Simulation summary

Task: estimate the transition-state theory on HSE06-D3(BJ)//r2SCAN+rVV10 result for the reaction O-H* + MoCl5 → O-MoCl4* + HCl on aminated m-HfO2(001) with 3.8 bridging NH2/nm² and 3.8 bridging OH/nm² (1.06 nm² cell, gas at 10 Pa) (remark: not checked against measurements; the slab has a lower form; with estimated vibrations).
Answer: Ea for desorption of the gaseous product (Arrhenius, 250 °C) 0.33 eV and log10 of the first-order rate constant for desorption of the gaseous product in s⁻¹ at 250 °C 12.5

Task: estimate the transition-state theory on optB88-vdW//r2SCAN+rVV10 result for the reaction O-H* + Cu(hfac)2 → O-Cu(hfac)* + Hhfac (Cu(hfac)2 = bis(hexafluoroacetylacetonato)copper) at a full inhibitor layer of (dimethylamino)trimethylsilane (bound by SiMe3(NMe2) + H* → SiC3H9* + C2H7N; 2.8 per nm²), less one molecule per cell, on a-SiO2 slab with 4.1 surface OH per nm² (1.45 nm² cell, gas at 10 Pa) (remark: not checked against measurements; one patch of a glass that a learned potential made; the slab has a lower form; with estimated vibrations).
Answer: Ea for desorption of the gaseous product (Arrhenius, 250 °C) 0.76 eV and log10 of the first-order rate constant for desorption of the gaseous product in s⁻¹ at 250 °C 11.0